Calculated properties

We ran DFT-HSE06 on a (0001) slab of CoPt2Al4 (R-3m, no. 166) (6.8 Å thick) (remark: doubtful: it includes the strain energy of another functional's geometry) and found that its specific surface energy is 1.6 J/m².
When a (100) slab of SrPdNiSb2 (P4/nmm, no. 129) (6.8 Å thick) is calculated with DFT-PBEsol, the specific surface energy is 0.9 J/m².
We ran PBEsol+D3(BJ) on a (001) slab of SrH4N2 (I4_1/amd, no. 141) (5.5 Å thick) (remark: doubtful: it includes the strain energy of another functional's geometry) and found that its specific surface energy is 0.6 J/m².
When a (101) slab of MgNb2Rh3 (P4/mmm, no. 123) (11.2 Å thick) is calculated with DFT-r2SCAN, the specific surface energy is 2.1 J/m².
When a (100) slab of Zr2AuAg (I4/mmm, no. 139) (6.3 Å thick) is calculated with DFT-HSE06 (remark: doubtful: it includes the strain energy of another functional's geometry), the specific surface energy is 1.5 J/m².
When the (10-11) surface of MgZrO3 (R-3) (8.8 Å film) is calculated with DFT (LDA) (remark: doubtful: it includes the strain energy of another functional's geometry), the specific surface energy is 1.6 J/m².
When a (100) slab of MgLaRhSi2 (I-4m2, no. 119) (6.2 Å thick) is calculated with DFT-PBEsol, the specific surface energy is 1.6 J/m².
We ran MACE-MPA-0 (machine-learned potential) on a (10-10) slab of NbAu2 (P6/mmm, no. 191) (4.0 Å thick) and found that its specific surface energy is 1.4 J/m².
When the (110) surface of WFe2Al (P4/mmm) (4.0 Å film) is calculated with optB86b-vdW (remark: doubtful: it includes the strain energy of another functional's geometry), the specific surface energy is 2.8 J/m².
When a (100) slab of Sr2Pt2Al3 (C2/m, no. 12) (9.7 Å thick) is calculated with DFT-PBEsol, the specific surface energy is 1.1 J/m².
When a (100) slab of CaScSe2 (P4/nmm, no. 129) (6.0 Å thick) is calculated with DFT-HSE06 (remark: doubtful: it includes the strain energy of another functional's geometry), the specific surface energy is 0.8 J/m².
We ran BEEF-vdW on the (110) surface of ZrIrNiAl (F-43m) (6.6 Å film) (remark: doubtful: it includes the strain energy of another functional's geometry) and found that its specific surface energy is 1.7 J/m².
We ran HSEsol on the (100) surface of Hf2CoGe2 (P4/mbm) (12.4 Å film) (remark: doubtful: it includes the strain energy of another functional's geometry) and found that its specific surface energy is 2.0 J/m².
We ran PET-OMat-S (machine-learned potential) on the (001) surface of PdPS (P213) (11.6 Å film) and found that its specific surface energy is 0.4 J/m².
When a (001) slab of SrPtIn (P2_13, no. 198) (7.0 Å thick) is calculated with vdW-DF3-opt1 (remark: doubtful: it includes the strain energy of another functional's geometry), the specific surface energy is 0.8 J/m².
We ran DFT-PBEsol on a (110) slab of Ag9Cu (Pmmm, no. 47) (6.9 Å thick) and found that its specific surface energy is 1.0 J/m².
We ran HSEsol on a (10-10) slab of Fe3Al2Ge (P6_3/mmc, no. 194) (8.4 Å thick) (remark: doubtful: it includes the strain energy of another functional's geometry) and found that its specific surface energy is 1.7 J/m².
When a (001) slab of InSn (Pmmn, no. 59) (20.1 Å thick) is calculated with DFT-r2SCAN, the specific surface energy is 0.3 J/m².
When a (110) slab of Y5ScAl4 (P4/mmm, no. 123) (10.1 Å thick) is calculated with WC (remark: doubtful: it includes the strain energy of another functional's geometry), the specific surface energy is 1.3 J/m².
When the (010) surface of MgCdSSe (Pm) (6.2 Å film) is calculated with SevenNet-l3i5 (machine-learned potential), the specific surface energy is 0.4 J/m².
We ran MS-B86bl on a (11-20) slab of TaNbC (P3m1, no. 156) (6.2 Å thick) (remark: doubtful: it includes the strain energy of another functional's geometry) and found that its specific surface energy is 3.4 J/m².
When the (11-20) surface of ScIn3GaN5 (R3m) (3.4 Å film) is calculated with DFT-r2SCAN, the specific surface energy is 1.3 J/m².
When a (100) slab of orthorhombic beryllium silicon nitride (Pna2_1, no. 33) (12.4 Å thick) is calculated with DFT-PBEsol, the specific surface energy is 2.6 J/m².
When a (001) slab of Rh2Ga5 (C2/c, no. 15) (7.1 Å thick) is calculated with DFT-PBEsol, the specific surface energy is 1.1 J/m².
We ran DFT-r2SCAN on a (10-10) slab of Pb2Sn4S3Se3 (P-3m1, no. 164) (10.8 Å thick) and found that its specific surface energy is 0.3 J/m².
We ran DFT-HSE06 on the (010) surface of IrCo2Cu2Al5 (C2/m) (4.0 Å film) (remark: doubtful: it includes the strain energy of another functional's geometry) and found that its specific surface energy is 1.7 J/m².
We ran DFT-HSE06 on a (001) slab of SrMg2Ag (Cmcm, no. 63) (16.9 Å thick) (remark: doubtful: it includes the strain energy of another functional's geometry) and found that its specific surface energy is 0.7 J/m².
We ran MACE-MPA-0 (machine-learned potential) on a (110) slab of AgCu9 (Pmmm, no. 47) (6.3 Å thick) and found that its specific surface energy is 1.1 J/m².
We ran DFT-HSE06 on a (110) slab of SrY4Rh5 (P4/mmm, no. 123) (9.6 Å thick) (remark: doubtful: it includes the strain energy of another functional's geometry) and found that its specific surface energy is 1.2 J/m².
When the (110) surface of La3Pd (Cmcm) (7.3 Å film) is calculated with DFT-r2SCAN, the specific surface energy is 0.9 J/m².
When a (001) slab of YSc2N3 (P4/nmm, no. 129) (13.8 Å thick) is calculated with DFT-r2SCAN, the specific surface energy is 0.9 J/m².
We ran DFT-HSE06 on the (110) surface of Y2IrNi (Amm2) (8.4 Å film) (remark: doubtful: it includes the strain energy of another functional's geometry) and found that its specific surface energy is 1.2 J/m².